Crystal  Symmetry  System  Theory  Remark  Result
short-circuited ZrN(111)/HfO₂(001)/ZrN(111) capacitor with a polar Pca2_1 film and N-terminated electrodes  -  NaCl-type ZrN strained onto a film of 8 cation planes, sharp-interface monodomain model, polarization relative to the cubic CaF₂-type structure  PBEsol with a finer k-mesh on r²SCAN+rVV10 geometries  the same calculation in r2SCAN+rVV10 missed its lab check; the electrode is strained by up to 6.9%; an electrode reconstructed; includes any change in the interface's bonding  ΔφBn on switching P from pointing toward the electrode to pointing away from it -1.45 eV
additional He atom in a-TaN  -  mean of per-cell values, not corrected for tunneling  r²SCAN + harmonic transition-state theory  not checked against measurements; one hop may have a higher saddle; an unconverged hop may be higher; the chain of hops may not join up in DFT; mostly host atoms move at a saddle, so the prefactor is poor; for H in metallic glasses such barriers are mostly above the measured ones; a learned potential made the glass; may be off by several orders of magnitude  decimal logarithm of diffusivity D in m²·s⁻¹ at T = 25 °C -60.7; decimal logarithm of diffusivity D in m²·s⁻¹ at T = 100 °C -49.8; decimal logarithm of diffusivity D in m²·s⁻¹ at T = 400 °C -30.6
amorphous In-Ga-Zn oxide (In:Ga:Zn = 3:2:1)  -  O atom (bonded to 2 In and 1 Ga; 3.22 Å from the defect) at an O vacancy holding two H (charge +2; as one H on metal and a hydroxyl; the missing O was bonded to 2 In, 1 Ga and 1 Zn; nearest metals Zn at 1.8 Å, Ga at 1.9 Å, In at 2.8 Å, In at 2.8 Å and In at 3.2 Å)  r²SCAN  such values missed their lab check; a learned potential made the glass  NQCC C_Q for ¹⁷O 4.97 MHz; EFG asymmetry parameter η 0.32
(101)-oriented alpha-cristobalite SiO₂ with 4.9 Q3 Si-OH surface sites per nm²  -  band of the O-H stretch of weakly hydrogen-bonded OH bonded to Ga and Si (one mode per cell) at the reacting site after the step O-SiMe3* + GaMe3 → O-GaMe2* + SiMe4 (earlier: SiMe3(NMe2) binds at O-H and loses NMe2 as HNMe2), supercell cross-section 1.6 nm²  rev-vdW-DF2  the product may have lower forms  average length of the stretching bonds 0.987 angstrom
diamond(100)-(2×1), with one H on each dimer atom  -  etch step (*C)2(*CH)CH + H2O(g) → (*C)(*CH)CH(OH) + *CH (H2O breaking the C-C back bond), supercell cross-section 1.01 nm²  r²SCAN+rVV10  -  transition-state shift in the cell's outward dipole moment, referenced to the surface before the step -0.32 e Å; Δμ⊥ per cell (initial surface → adsorbed products, outward positive) 0.10 e Å
monoclinic gallium sesquioxide  -  Fe–H complex (Fe_Ga–Hᵢ), 6-coordinate Ga site, mean Ga–O bond length 2.00 Å, spin-only moments 5 μB (charge +1) and 4 μB (charge 0), charge +1 in a higher-lying local minimum  r²SCAN  such values missed their lab check  Franck–Condon shift dFC in charge state +1, from the geometry of charge state 0 0.88 eV; Huang–Rhys factor in charge state +1, starting from the geometry of charge state 0 18; ħΩ (charge +1, +1/0 configuration coordinate) 42 meV; ħΩ (charge 0, +1/0 configuration coordinate) 38 meV
W-doped Σ13 (431)[1̄11] symmetric tilt GB in fcc Cu  -  occupying Cu lattice sites, 3.07 solutes per nm²  LAK + Landauer transport  the same calculation in r2SCAN missed its lab check on pure metals' clean boundaries; may not be converged  ΔγGB (specific resistance change from the clean GB) 0.828 fΩ m²; Sharvin-corrected specific resistance 0.975 fΩ m²; average reflection probability R 52.9 %; Landauer conductance per unit cross-sectional area 0.5430 ×10¹⁵ S/m²
polar orthorhombic hafnium(IV) oxide  Pca2₁, no. 29  Sr–Ta complex (Sr_Hf–Ta_Hf), charge 0, spin 1/2, about C1 symmetry, nucleus: Ta with 7 O at 1.85 to 2.27 Å, part of the defect, 3.71 Å from the atom with the most spin  HSE06  transition-metal guests' couplings missed their lab check; this charge is never the stable one; the PAW potential made test molecules' isotropic parts too large; the electron may be partly the host's own; the isotropic part lacks core polarization; in a test radical the isotropic part was over 25% off the all-electron value  A(¹⁸¹Ta) principal component (smallest in magnitude) -0.12 MHz; A(¹⁸¹Ta) principal component (intermediate in magnitude) -0.45 MHz; ¹⁸¹Ta A-tensor principal component with the largest absolute value -0.53 MHz
zinc-blende cadmium(II) telluride  -  Ru on the Cd site (Ru_Cd), total spin moment of 0 μB in the +2 charge state and 1 μB in the +1 charge state  r²SCAN  such values missed their lab check  spectral width of the emission at T = 0 K (e⁻ capture, initial q = +2) 0.11 eV
β-ZrF₄(100) slab with one ZrF₄ unit added  -  reaction Zr* + 4 F* + 4 SiBr4(g) → ZrBr4(g) + 4 SiFBr3(g) at the added Zr atom (originally bonded to 6 F), 1.54 nm^2 surface supercell  ωB97M-V//r²SCAN+rVV10  r2SCAN+rVV10 missed its lab check on which materials etch  ΔE_overall per atom removed 0.75 eV
non-crystalline Ga-Zn oxide of metal composition Ga:Zn = 1:2  -  Zn atom (with a share of the trapped electrons; neighbours O at 1.86 and 2.18 Å; nearest metal Ga at 2.42 Å; 2.61 Å from the defect) at interstitial H (charge -1; as a hydroxyl; nearest metals Ga at 2.5 Å, Zn at 2.6 Å, Zn at 2.7 Å, Zn at 2.8 Å and Ga at 2.8 Å)  LAK on r²SCAN geometries  such values missed their lab check; a learned potential made the glass; metals trap two of the electrons, and in HSE06 such forms are almost never as stable as charge +1  ⁶⁷Zn NQCC (C_Q) -47.2 MHz; EFG asymmetry parameter η 0.78
non-crystalline Ga-Zn oxide of metal composition Ga:Zn = 1:5  -  Zn atom (bonded to 4 O; 3.82 Å from the defect) at an O vacancy holding one H (charge +1; as H on metal; the missing O was bonded to 1 Ga and 2 Zn; nearest metals Ga at 1.7 Å, Zn at 1.9 Å, Zn at 2.1 Å, Ga at 3.2 Å and Zn at 3.2 Å)  r²SCAN  not checked against measurements; a learned potential made the glass; without the cell's charged background, about 0.2 eV higher per unit of positive charge; with the core hole its sign may differ  initial-state Zn 1s core-level shift (CLS) from the mean Zn binding energy in the defect-free film -0.27 eV; Zn 1s binding energy shift in the initial-state approximation, relative to the same atom without the defect 0.06 eV
non-crystalline In-Zn oxide of metal composition In:Zn = 1:2  -  O atom (bonded to 2 In and 2 Zn; 3.13 Å from the defect) at an O vacancy with one H 2.4 Å away (charge -1; as H on metal; the missing O was bonded to 2 In and 2 Zn; the metals nearest to the vacant site are In at 1.8 Å, Zn at 2.2 Å, In at 2.4 Å, Zn at 2.4 Å and Zn at 3.5 Å)  r²SCAN  not checked against measurements; a learned potential made the glass; it may ionize in a larger cell; metals trap two of the electrons, and in HSE06 such forms are almost never as stable as charge +1; without the cell's charged background, about 0.2 eV higher per unit of positive charge; with the core hole its sign may differ  initial-state O 1s core-level shift (CLS) from the mean O binding energy in the defect-free film 0.19 eV; O 1s binding energy shift in the initial-state approximation, relative to the same atom without the defect -0.14 eV
reaction Rh(C2H4)(Cp)* → Rh(Cp)* + C2H4* on Rh(111)  -  -  harmonic transition-state theory on optB88-vdW//rev-vdW-DF2  the same calculation in rev-vdW-DF2 missed its lab check on barriers; an adsorbate's ring lies on the surface, and has nearly left its metal  log10 k_fwd (s⁻¹) at 200 °C 7.9; log10 k_fwd (s⁻¹) at 300 °C 8.7; log10 k_fwd (s⁻¹) at 400 °C 9.3
N on O's site with added H near the interface of amorphous HfO2 on amorphous In2O3  -  0.6 Å into the amorphous In2O3 from interface 1  HSE06  one site in one model; includes a wider rearrangement of the stack; the passivant doesn't stay bonded at the defect; not checked against measurements  binding energy of H relative to a free H atom (positive if bound), charge state +3 before and after binding 3.42 eV
the gas-phase protolysis RuCp2 + PH3 → Ru(PH2)Cp + CpH  -  -  ωB97X-D3(BJ)  -  R_Ru–C (reacting bond in reactant 1) 2.17 angstrom; Ru–C Mayer bond order in the first reactant (reacting bond) 2.44; Hirshfeld charge q_Ru in reactant 1 0.30 e; r(H-P) for the reacting bond of reactant 2 1.42 angstrom; Mayer bond order of the second reactant's reacting hydrogen–phosphorus bond 0.98
gas-phase reaction Co(CH₂CHCH₂)(CO)₃ + H₂O₂ → Co(OOH)(CO)₃ + CH₃CHCH₂  -  -  transition-state theory with Eckart tunneling on ωB97M-V//ωB97X-D3(BJ)  this method missed its lab check on rates; needs a change of spin, so may be far slower; another path, which needs no crossing of spins, may set the rate  triplet-channel log₁₀[k∞(100 °C)/(cm³ molecule⁻¹ s⁻¹)] -24.3; triplet-channel log₁₀[k∞(200 °C)/(cm³ molecule⁻¹ s⁻¹)] -21.9; triplet-channel log₁₀[k∞(300 °C)/(cm³ molecule⁻¹ s⁻¹)] -20.2; triplet-channel log₁₀[k∞(400 °C)/(cm³ molecule⁻¹ s⁻¹)] -19.0
amorphous WO3  -  reaction W-O + HBr → W-Br + H-O of one molecule with one W-O bond, at one 1.91 Å bond picked as typical, with the attacked W bonded to 5 O, and the leaving O to 2 W at an angle of 108° to the bond  r²SCAN on r²SCAN+rVV10 geometries  barely checked against measurements; a learned potential made the glass; its cells are open ones, with large voids; probably about 0.2 eV too low, to judge by coupled cluster on molecules; the search is unsure in glasses with a metal; the attacked bond doesn't fully break  ETS (vs. free gas + empty glass) 0.46 eV; activation energy relative to the molecule's lowest-energy state next to the bond 0.78 eV
reaction SiI* + H* → HI* + Si* on Si/Ti-terminated Ti5Si3(0001)  -  -  r²SCAN+rVV10//rev-vdW-DF2  not checked against measurements; run without spin, with rev-vdW-DF2's change with spin added; the program warned about an electronic state  reaction energy with each species adsorbed separately 2.18 eV
interstitial H near the interfaces of the Si(110)/SiO₂/HfO₂ stack  -  0.6 Å into the Si from interface 1, the upper (110) face of Si against SiO₂, bonded to 1 Si at charge +1, bonded to 1 Si at charge -1  HISS  one site in one model; one charge is only metastable; the same calculation in HSE06 missed its lab check  energy of the +1/0 charge transition level above the valence-band maximum of silicon 1.59 eV
amorphous InGaZnO4 with 6.9 OH per nm²  -  band of the O-H stretch of OH bonded to Ga and In (one mode per cell) at the reacting site before the step O-H* + Si(OEt)4 → O-Si(OEt)3* + EtOH, 1.2 nm² cell  r²SCAN+rVV10  one small patch, and a learned potential made the glass  average length of the stretching bonds 0.965 angstrom; bond-parallel Cartesian force constant k∥ between the two bonded atoms 48.9 eV/Å²
monolayer boron phosphide on a polar monolayer of α-In2Se3-type Ga2S3  -  2×2 on √3×√3 cells, rotated by 30°, the polar layer strained to fit, the polar layer's dipole towards boron phosphide, which lies on its fourfold side  rev-vdW-DF2  not checked against measurements; this method probably binds layers somewhat too strongly  interlayer cohesive energy 14.86 meV/Å^2
the gas-phase protolysis TaBr2Cl3 + HCl → TaBrCl4 + HBr  -  -  transition-state theory with Eckart tunneling on ωB97M-V//ωB97X-D3(BJ)  this method missed its lab check on rates  log10 per-collision reaction probability (HPL, 100 °C) -7.0; log10 per-collision reaction probability (HPL, 200 °C) -6.4; log10 per-collision reaction probability (HPL, 300 °C) -6.0; log10 per-collision reaction probability (HPL, 400 °C) -5.7
amorphous SiO2 between TiN(001) electrodes with 1.7 more O per nm²  -  Ti atom (bonded to 5 N at 1.98 to 2.25 Å and 1 Si at 2.98 Å; 2.2 Å from the defect's centre; in the electrode's outer plane) at an O vacancy (2.0 Å into the amorphous SiO2 from the electrode's outer plane) in a stack  r²SCAN  one small model of the interface  net atomic charge of Ti from Bader analysis of the ground state 1.80 e
adsorbate-free Ir(111)  -  N atom (in C6H18N3Ti; bonded to 2 C and Ti, and to Ir of the surface; one of 2 alike) of the adsorbed product of the step Ti(NMe2)4 → Ti(NMe2)3* + NMe2*, adsorption density 0.98 nm⁻²  r²SCAN ΔSCF on r²SCAN+rVV10 geometries  not checked against measurements; the product may have lower forms  N 1s binding energy shift with respect to N bound to 2 C and one Ti in gas-phase TDMAT (work function of the adsorbate-free surface added) 1.31 eV; initial-state part of the N 1s shift (relative to N bonded to 2 C and Ti in gaseous Ti(NMe2)4, after adding the adsorbate-free surface's work function) 3.58 eV; final-state (screening) part of the N 1s shift (relative to N bonded to 2 C and Ti in gaseous Ti(NMe2)4, after adding the adsorbate-free surface's work function) -2.27 eV
bare amorphous Al2O3  -  surface O atom (bonded to 3 Al; 2.8 Å below the adsorbate-free surface's top heavy atom) beside intact adsorbed pyridine, coverage 0.90 per nm²  HSE06 ΔSCF on r²SCAN+rVV10 geometries  one small patch, and a learned potential made the glass; a bond of the surface opens  BE(O 1s) relative to E_vac of the surface prior to adsorption (single-line experimental calibration) 536.37 eV; O 1s BE shift from the substrate signal -0.46 eV
single hafnium adatom at an A-type step, with its square microfacet, on Ag(111)  -  -  r²SCAN+rVV10  the adatom is metastable, as it's lower once it enters or rearranges the surface  E(step foot) − E(terrace) -1.014 eV
TiSi₂O₆ (amorphous)  -  one Kr atom, most favorable site in one cell, center to nearest glass atom 3.07 Å before insertion, shortest contact after insertion 3.17 Å for Kr–O  rev-vdW-DF2 on r²SCAN+rVV10 geometries  not checked against measurements; a learned potential made the glass  E_sol (vs. free gas, < 0 if bound) -0.21 eV
Li/Al co-doped zinc-blende ZnO (8.33% Li and 8.33% Al, as fractions of cation sites)  -  0 GPa, Zn₄₀Li₄Al₄O₄₈ quasirandom supercell, single configuration  r²SCAN+rVV10  -  effective coordination of Zn atoms 3.9; average length of bonds to Zn 1.962 angstrom; effective coordination of Al atoms 4.0; average length of bonds to Al 1.782 angstrom; effective coordination of Li atoms 3.9; average length of bonds to Li 1.946 angstrom
wurtzite aluminium nitride  P6₃mc, no. 186  Ga–vacancy complex (Ga_Al–V_Al), charge -1, spin 1, about C1 symmetry, nucleus: N with 3 Al at 1.80 to 1.82 Å, 3.45 Å from the atom with the most spin  HSE06  -  p-projected spin magnetization within the atom's PAW sphere 0.065 electrons
a-SiO₂ (1 OH per 6 Si, Si₃₆O₇₅H₆ supercell)  -  one NO molecule, saddle point at a single cell's diffusion bottleneck, whose center is 2.35 Å from the closest atom of the guest-free glass, closest contact d(N–O) = 2.58 Å  r²SCAN+rVV10  the glass is a bond-switching model; the search can miss sites where the gas takes an electron or reacts  q_Bader(molecule) -0.03 e; on-molecule spin as a fraction of the free-molecule spin (S/S_free) 0.97; bond length of the molecule 1.167 angstrom; maximum host-atom displacement 0.28 angstrom; glass-network distortion energy ΔE_dist 0.11 eV
non-crystalline Ga-Zn oxide of metal composition Ga:Zn = 2:1  -  Zn atom (bonded to 4 O; 3.69 Å from the defect) at an O vacancy (charge 0; the missing O was bonded to 2 Ga and 1 Zn; nearest metals Ga at 1.5 Å, Ga at 1.6 Å, Zn at 1.6 Å, Zn at 3.7 Å and Ga at 3.8 Å)  r²SCAN  such values missed their lab check; a learned potential made the glass  ⁶⁷Zn NQCC (C_Q) 26.8 MHz; EFG asymmetry parameter η 0.36